Simulation summary

[r2SCAN+rVV10] chalcopyrite CuAlSe2 [I-42d], Pd substituting for Cu, 1 in 16 (remark: doubtful: it includes the strain energy of another functional's geometry): substitutional energy = 1.01 eV
[hybrid DFT (HSE06)] B1 yttrium mononitride, substitutional Ru impurity at the Y site (Ru(Y)), 25% Ru: total magnetic moment per cell = 1 Bohr magnetons, maximum local spin moment = 0.772 Bohr magnetons
[r2SCAN+SOC] Sn7 Ti10 [P-31m, trigonal], substitutional Zr impurity at the Ti site (Zr(Ti)) (14-fold site), 1 in 20: average DOS within approximately ±0.4 eV of the Fermi level = 0.814 states/eV per atom
[hybrid DFT (HSE06)] Co1 Ir3 P4 Sb4 [P1, triclinic]: calculated energy gap = 1.08 eV
[PET-MAD-S 1.6 (machine-learned potential)] ordered Ga0.4Al0.6As0.4Sb0.6 [R3m, rhombohedral], substitutional In impurity at the Al site (In(Al)) (next to 3 As and 1 Sb), 1 in 12: substitutional energy = 0.19 eV
[DFT (r2SCAN)] Pt1 Zn7 [Fm-3m, cubic], neutral interstitial C atom (C(i)), 32-atom cell: greatest distance moved by any host atom = 0.115 Å
[hybrid DFT (HSE06)] ordered Cs2AuAs0.5Sb0.5 [Amm2, orthorhombic], substitutional Si impurity at the Sb site (Si(Sb)), 1 in 4: calculated widest gap in the density of states around E_F = 0.824 eV, calculated highest occupied to lowest unoccupied eigenvalue gap = 0.824 eV, total magnetic moment per cell = 1 Bohr magnetons, maximum local spin moment = 0.222 Bohr magnetons
[hybrid DFT (HSE06)] SnGe2C3Si2 [P1]: calculated energy gap = 0.62 eV
[DFT-PBEsol] ordered Cd0.5Hg0.5S [R-3m, rhombohedral]: calculated energy gap = 0.64 eV
[DFT (r2SCAN)] Au1 Cu5 Ga2 [I4/mmm, tetragonal], substitutional Fe impurity at the Cu site (Fe(Cu)) (next to 8 Cu and 4 Ga), 1 in 20: average DOS within approximately ±0.4 eV of the Fermi level = 0.318 states/eV per atom, spin polarization near the Fermi level = -10.68 %, total magnetic moment per cell = 2.73 Bohr magnetons, maximum local spin moment = 2.869 Bohr magnetons
[hybrid DFT (HSE06)] Co1 Sc1 Si2 Zr1 [C2/m, monoclinic], (010) surface plane, 7.7 Å film (remark: doubtful: it includes the strain energy of another functional's geometry): surface energy per unit area = 2.48 J m-2
[rev-vdW-DF2] Pd1 Pt3 Te8 [C2/m, monoclinic], substitutional P impurity at the Te site (P(Te)) (site 1 of 3), 1 in 24: average DOS within approximately ±0.4 eV of the Fermi level = 0.385 states/eV per atom